formula, space group, system, theory, atomic volume [Å3/atom]
hexagonal Al₅Rh₃, No. 187, -, rSCAN, 14.6
monoclinic ZnCd₂O₃, No. 9, under an applied pressure of 5 GPa, GGA-PBEsol, 13.9
tetragonal Ir₂RhNb, No. 123, -, DFT-LDA, 14.2
Pt2Pd3, I4/mmm, -, EAM (force field), 14.7
Ti4N3, Cmmm, -, rMS-RPBEl, 10.9
rhombohedral Ba₂NaKBr₆, No. 146, -0.75% biaxial strain parallel to (0001), GGA-PBEsol, 38.1
9R perovskite BaSiO₃, -, +2.4% biaxial strain parallel to (112̄0), rigid-ion Morse (force field), 12.7
AlNbO4, Cmmm, +1.5% uniaxial strain along [100], GGA-PBEsol, 10.4